Simulation summary

Within DFT (PBEsol), tetragonal BiO2 (space group I41/amd, #141) is found to have an electronic DOS in a window of about ±0.2 eV centered on the Fermi energy of 0.269 states/eV per atom. Hf2Co6B (space group Fm-3m) (+1.5% biaxial strain in the (001) plane) was studied in r2SCAN-L, where its electronic DOS in a window of about ±0.2 eV centered on the Fermi energy equals 0.372 states/eV per atom, its near-E_F spin polarization equals -72.90 % and its largest atomic spin magnetic moment equals 0.642 μ_B. monoclinic NSe (space group P21/c, #14) was studied in rev-vdW-DF2, where its density equals 4.322 g/cc, its average nearest-neighbor distance ⟨d_NN⟩ equals 1.829 angstrom, its a-axis lattice constant equals 4.427 angstrom, its b-axis lattice constant equals 4.760 angstrom, its c equals 7.173 angstrom and its angle between the a and c axes of the conventional cell equals 109.0 degrees. Measurements on NSe (monoclinic, C2/c) find a density of 4.2 g/cm³. trigonal BaSrCo4O8 (space group P-3, #147) was studied in hybrid DFT (HSE06), where its largest atomic spin magnetic moment equals 3.061 μ_B.